Simulation summary

formula  space group  case  method  result
YPt2Ag  I4/mmm, no. 139  -  r2SCAN+SOC  formation enthalpy -0.78 eV/atom
Al2PAs  P-4m2  -3% biaxial strain in the (110) plane, other dimensions held  PET-MAD-S 1.6+D3(BJ) (machine-learned potential)  strain energy E_s 21.83 meV per atom; average of the two in-plane principal stresses (tension taken as positive) -5.852 GPa
La3Te2S  C2/m  -  r²SCAN  lattice constant a 7.624 Å; b-axis lattice constant 4.402 Å; c lattice constant 11.14 Å; ρ 6.255 g cm⁻³; mean nearest-neighbour distance 3.100 Å; average distance between S and its 6 nearest neighbours 2.971 Å
LaMo2C2  I4/mmm, no. 139  -  LDA  density of electronic states g(E) within roughly 0.4 eV on either side of the Fermi level 0.521 states/eV per atom